First-principles data

C$_{18}$H$_{20}$N$_{4}$O$_{6}$ (space group P$\bar{1}$, triclinic) by r²SCAN+rVV10 -> electron mass (along a) 1.5 m_e
Ba2Pa2O7 (space group Imma) by r²SCAN -> electron mass (along c) 3.8 m_e, electron mass (along a) 9.9 m_e, electron mass (along b) 24 m_e
Li$_{2}$GaMoF$_{8}$ (space group Cmmm, orthorhombic) by r²SCAN+U -> electron mass (along c) 0.83 m_e, electron mass (along b) 1.3 m_e, electron mass (along a) 1.5 m_e
Ra$_{3}$(AsO$_{4}$)$_{2}$ (space group R$\bar{3}$m, rhombohedral) by r²SCAN -> electron mass (in the ab plane) 0.37 m_e, electron mass (along c) 0.32 m_e
C$_{5}$H$_{8}$BF$_{3}$N$_{2}$ (space group P2$_{1}$/m, monoclinic) by r²SCAN+rVV10 -> electron mass (along b) 2.1 m_e, electron mass (at 3° from a) 2.6 m_e, electron mass (at 3° from the normal to the ab plane) 7.4 m_e
ZrTi$_{2}$O$_{6}$ (space group P1, triclinic) by r²SCAN -> electron mass (along a) 3.1 m_e
Mg$_{2}$NbBO$_{6}$ (space group Pnma, orthorhombic) by r²SCAN -> electron mass (along c) 3.8 m_e, electron mass (along b) 6.5 m_e, electron mass (along a) 7.1 m_e
samsonite (Ag$_{4}$MnSb$_{2}$S$_{6}$) by r²SCAN -> electron mass (along c) 0.28 m_e, electron mass (along b) 1.1 m_e, electron mass (normal to the bc plane) 2.0 m_e
RbEu$_{2}$Br$_{5}$ (space group I4/mcm, tetragonal) by r²SCAN+rVV10 -> electron mass (in the ab plane) 0.68 m_e, electron mass (along c) 6.8 m_e
HgCd2Cl6 (space group C2/m) by r²SCAN+rVV10 -> electron mass (along b) 0.43 m_e, electron mass (at 6° from the normal to the bc plane) 0.49 m_e, electron mass (at 6° from c) 0.53 m_e
C7H5ClN2O3 (space group P21/c) by r²SCAN+rVV10 -> electron mass (along b) 10 m_e, electron mass (at 13° from c) 38 m_e
Na$_{2}$Tl$_{3}$RhF$_{9}$ (space group P$\bar{3}$m1, trigonal) by r²SCAN -> electron mass (in the ab plane) 19 m_e, electron mass (along c) 12 m_e
Cs$_{2}$RbSb$_{2}$Cl$_{9}$ (space group P$\bar{3}$m1, trigonal) by r²SCAN+rVV10 -> electron mass (in the ab plane) 0.90 m_e, electron mass (along c) 0.64 m_e
Tl$_{4}$Nd$_{3}$TmS$_{8}$ (space group R$\bar{3}$m, rhombohedral) by r²SCAN+rVV10 -> electron mass (in the ab plane) 0.63 m_e, electron mass (along c) 8.3 m_e
K$_{2}$HfCl$_{8}$ (space group C2/m, monoclinic) by r²SCAN+rVV10 -> electron mass (at 12° from the normal to the bc plane) 0.97 m_e
C$_{8}$H$_{24}$Cl$_{2}$CuN$_{4}$O$_{8}$ (space group P$\bar{1}$, triclinic) by r²SCAN+rVV10 -> electron mass (at 11° from [011]) 16 m_e, electron mass (at 9° from a) 47 m_e
Cs3PdBr5 (space group P4/mbm) by r²SCAN+rVV10 -> electron mass (in the ab plane) 46 m_e, electron mass (along c) 3.7 m_e
Ba$_{3}$Gd$_{4}$O$_{9}$ (space group R32, rhombohedral) by r²SCAN -> electron mass (in the ab plane) 0.89 m_e, electron mass (along c) 0.58 m_e
GdIrH$_{6}$ (space group R$\bar{3}$m, rhombohedral) by r²SCAN -> electron mass (in the ab plane) 7.1 m_e, electron mass (along c) 10 m_e
Rb$_{2}$KAg$_{3}$Bi$_{2}$ (space group R$\bar{3}$m, rhombohedral) by r²SCAN+rVV10 -> electron mass (in the ab plane) 0.21 m_e, electron mass (along c) 3.3 m_e
C$_{6}$H$_{8}$K$_{2}$O$_{8}$ (space group P2$_{1}$/c, monoclinic) by r²SCAN+rVV10 -> electron mass (along b) 20 m_e, electron mass (at 18° from [10−1]) 34 m_e, electron mass (at 31° from [101]) 38 m_e
AgAuO$_{2}$ (space group P2$_{1}$/c, monoclinic) by r²SCAN -> electron mass (at 9° from [10−1]) 0.36 m_e, electron mass (at 7° from [101]) 0.98 m_e, electron mass (along b) 2.7 m_e
KUGeO$_{5}$ (space group C2/c, monoclinic) by r²SCAN+U -> electron mass (along b) 2.3 m_e, electron mass (at 13° from a) 3.5 m_e, electron mass (at 13° from the normal to the ab plane) 7.5 m_e
RuC$_{4}$O$_{4}$I$_{2}$ (space group C2/c, monoclinic) by r²SCAN+rVV10 -> electron mass (at 8° from [10−1]) 1.8 m_e, electron mass (along b) 3.5 m_e, electron mass (at 21° from the normal to the bc plane) 9.3 m_e
Ca$_{3}$Be$_{2}$(HPO$_{4}$)$_{2}$(PO$_{4}$)$_{2}$·4H$_{2}$O (space group P$\bar{1}$, triclinic) by r²SCAN -> electron mass (at 3° from the normal to the bc plane) 0.50 m_e, electron mass (at 2° from c) 0.53 m_e, electron mass (at 5° from the normal to the ac plane) 0.54 m_e
Mg(BH$_{4}$)$_{2}$ (space group P4$_{2}$nm, tetragonal) by r²SCAN -> electron mass (in the ab plane) 0.65 m_e, electron mass (along c) 0.56 m_e
V$_{2}$Te$_{3}$ (space group C2/m, monoclinic) by r²SCAN+rVV10 -> electron mass (along b) 2.0 m_e, electron mass (at 5° from the normal to the ab plane) 5.8 m_e, electron mass (at 5° from a) 17 m_e
RhBO3 (space group R-3c) by r²SCAN -> electron mass (in the ab plane) 1.8 m_e, electron mass (along c) 2.2 m_e
Rb$_{2}$NaCrO$_{4}$ (space group P2$_{1}$, monoclinic) by r²SCAN+U -> electron mass (normal to the bc plane) 12 m_e, electron mass (along b) 16 m_e
TlPuSiS$_{4}$ (space group P$\bar{1}$, triclinic) by r²SCAN+rVV10 -> electron mass (at 7° from [1−10]) 4.0 m_e, electron mass (at 8° from [110]) 42 m_e
Rb$_{2}$NbF$_{7}$ (space group C2/c, monoclinic) by r²SCAN -> electron mass (along c) 14 m_e
C22H28N6O8Zn (space group P-1) by r²SCAN+rVV10 -> electron mass (along a) 1.4 m_e